Compound & Case & Functional & Remark & E(+7/+5) − E$_V$, with E$_V$ of amorphous InGaZnO$_4$ [eV] \\
\hline
C on O's site with added H near the interface of amorphous SiO2 on amorphous InGaZnO4 & 6.4 Å into the amorphous InGaZnO4 from interface 2 & HISS & one site in one model; the glass itself may hold the carrier; includes a wider rearrangement of the stack; an unsure charge correction; its depth differs with its charge; the same calculation in HSE06 missed its lab check & 2.66 \\